{"compound": "Ga3P2As", "space_group": "P3m1, trigonal", "system": "at 6 GPa", "method": "DFT (PBEsol)", "total (electronic + ionic) dielectric constant": 13}